Calculated properties

At the r2SCAN meta-GGA level, orthorhombic PtCu$_2$AuZn$_4$ in Pmm2 shows a width of the hyperbolic region of 0.00 eV and an average interband dielectric loss factor ε″ over the 800–2500 nm band of 38.

According to r2SCAN meta-GGA, Sc2Hf2Rh3 in R-3m has a Hf NQCC (absolute value) of 1317 MHz and a Hf NQR frequency ν$_{NQR}$ (highest line) of 282 MHz.

According to r2SCAN meta-GGA, Sc2GaS4 in Fd-3m has a volume per atom of 20.5 A^3/atom.

At the GW (G0W0@r2SCAN) level, cubic Ca$_4$Al$_6$O$_{12}$S in I-43m shows a calculated E$_{gap}$ of 6.28 eV.

At the r2SCAN meta-GGA level, Fe3AgN in Pm-3m shows an EFG tensor eigenvalue V$_{zz}$ for Fe of -3.65 ×10²¹ V/m², an asymmetry parameter of the electric field gradient at Fe of 0.00, an EFG tensor eigenvalue V$_{zz}$ for Ag of 0.00 ×10²¹ V/m² and an EFG tensor eigenvalue V$_{zz}$ for N of 0.00 ×10²¹ V/m².

At the r2SCAN meta-GGA level, tetragonal Sr$_2$Pd$_3$GaSi$_4$ in P-4m2 shows an interband imaginary permittivity ε″ at 3 eV of 6.5 and an interband imaginary permittivity ε″ at 5 eV of 7.4.

At the r2SCAN+U shifted to the HSE06 gap level, monoclinic Cs$_2$MnP$_4$O$_{12}$ in P2$_1$/c shows a static index of refraction (electronic only) of 1.59, a high-frequency relative permittivity of 2.51, a n at 589 nm of 1.60, a birefringence in the long-wavelength limit of 0.017, a refractive-index anisotropy at 589 nm of 0.018 and an Abbe number V$_d$ of 74.

At the r2SCAN+rVV10 level, triclinic C$_7$H$_{14}$Cl$_2$N$_6$OS$_2$ in P-1 shows an electron density-of-states effective mass of 10 m_0, an effective conduction band density of states (300 K) of 7.9e+20 per cm³, an energy separation to the next conduction band of 0.04 eV, an effective hole mass of 2.6 m_0, a hole density-of-states effective mass of 4.9 m_0 and a N$_V$ (300 K) of 2.7e+20 per cm³.

According to r2SCAN meta-GGA, tetragonal Y$_2$TiSi$_2$ in P4/mbm has an Y 4d projected DOS at the Fermi level (states/eV per Y atom) of 0.39, a Ti 3d projected DOS at the Fermi level (states/eV per Ti atom) of 0.99 and a Si 3p projected DOS at the Fermi level (states/eV per Si atom) of 0.084.

According to r2SCAN meta-GGA, hexagonal HfNbB$_4$ in P6/mmm has a nearest-neighbour B–B distance of 1.80 Å, a Nb–B nearest-neighbor distance of 2.45 Å and a Hf–B nearest-neighbor distance of 2.50 Å.

At the r2SCAN+rVV10 level, orthorhombic Ba$_2$CaCl$_6$ in Immm shows a convex hull distance ΔE$_{hull}$ of 45 meV per atom, a cohesive energy of 4.53 eV atom⁻¹ and a ρ$_{calc}$ of 3.28 g/cm3.

According to HSE06 hybrid DFT, monoclinic HgC$_4$N$_3$H$_5$Cl$_2$ in P2$_1$/m has a calculated lowest direct bandgap of 3.81 eV, a calculated band-gap energy (incl. SOC) of 3.74 eV and a calculated lowest direct bandgap including spin-orbit interaction of 3.80 eV.

At the r2SCAN+rVV10 level, rhombohedral Tl$_2$AtBr in R-3m shows a CBM effective mass of 0.28 m_0.

At the HSE06 hybrid DFT level, monoclinic Ba$_4$GaBi in C2/c shows a largest absolute integrated magnetization in any Ga atomic sphere of 0.12 μ_B.

At the r2SCAN+U level, tetragonal NaCeCu$_2$F$_8$ in I422 shows a Cu NQCC (absolute value) of 69.9 MHz, a Cu NQR frequency ν$_{NQR}$ (highest line) of 35.0 MHz, an EFG tensor eigenvalue V$_{zz}$ for F of 8.24 ×10²¹ V/m² and an asymmetry parameter of the electric field gradient at F of 0.34.

At the r2SCAN+rVV10 level, monoclinic C$_5$H$_5$N$_5$O$_5$ in C2/c shows an electron density-of-states effective mass of 4.1 m_0, an effective conduction band density of states (300 K) of 2.1e+20 per cm³, an energy separation to the next conduction band of 0.35 eV, an effective hole mass of 15 m_0, a hole density-of-states effective mass of 17 m_0 and a N$_V$ (300 K) of 1.7e+21 per cm³.